According to r2SCAN + spin-orbit coupling, C13H21BrMgO [#2] has a spin splitting ΔE_VB of 0.00 meV, a valence-band spin-splitting constant of 0.00 eV Å, a spin-orbit-induced spin splitting in the conduction band of 0.00 meV and a spin-splitting coefficient α for conduction electrons of 0.00 eV Å. At the r2SCAN + spin-orbit coupling level, BaLaAgTe3 [#63] shows a spin splitting ΔE_VB of 0.00 meV, a valence-band spin-splitting constant of 0.00 eV Å, a spin-orbit-induced spin splitting in the conduction band of 0.00 meV and a spin-splitting coefficient α for conduction electrons of 0.00 eV Å. At the r2SCAN + spin-orbit coupling level, K2LiAsS4 [#70] shows a spin splitting ΔE_VB of 0.00 meV, a valence-band spin-splitting constant of 0.00 eV Å, a spin-orbit-induced spin splitting in the conduction band of 0.00 meV and a spin-splitting coefficient α for conduction electrons of 0.00 eV Å. At the r2SCAN + spin-orbit coupling level, GaAlS3 [Cc] shows a spin splitting ΔE_VB of 1 meV and a spin-orbit-induced spin splitting in the conduction band of 0.00 meV. At the r2SCAN + spin-orbit coupling level, LiVO2F2 [#11] shows a spin splitting ΔE_VB of 0.00 meV, a valence-band spin-splitting constant of 0.00 eV Å, a spin-orbit-induced spin splitting in the conduction band of 0.00 meV and a spin-splitting coefficient α for conduction electrons of 0.00 eV Å. According to r2SCAN + spin-orbit coupling, CaAgBiTe3 [#11] has a spin splitting ΔE_VB of 0.00 meV, a valence-band spin-splitting constant of 0.00 eV Å, a spin-orbit-induced spin splitting in the conduction band of 0.00 meV and a spin-splitting coefficient α for conduction electrons of 0.00 eV Å. According to r2SCAN + spin-orbit coupling, C10H22Cl2N2O4 [#2] has a spin splitting ΔE_VB of 0.00 meV, a valence-band spin-splitting constant of 0.00 eV Å, a spin-orbit-induced spin splitting in the conduction band of 0.00 meV and a spin-splitting coefficient α for conduction electrons of 0.00 eV Å. At the r2SCAN + spin-orbit coupling level, CsMg4SbP2 [#123] shows a spin splitting ΔE_VB of 0.00 meV, a valence-band spin-splitting constant of 0.00 eV Å, a spin-orbit-induced spin splitting in the conduction band of 0.00 meV and a spin-splitting coefficient α for conduction electrons of 0.00 eV Å.